Formula, System, Theory, Remark, In 1s XPS binding energy shift (initial-state approximation) referenced to the mean of all In sites in the defect-free film [eV], Initial-state In 1s core-level binding energy shift relative to the same atom in the defect-free structure [eV]
InGaZnO4 (amorphous), "In atom (bonded to 6 O; 3.58 Å from the defect) at an O vacancy (charge 0; the missing O was bonded to 3 In and 1 Ga; nearest metals In at 1.7 Å, In at 2.2 Å, Ga at 2.2 Å, In at 2.3 Å and Ga at 3.5 Å)", DFT (r2SCAN), not checked against measurements; a learned potential made the glass; it may ionize in a larger cell; with the core hole its sign may differ, -0.04, 0.14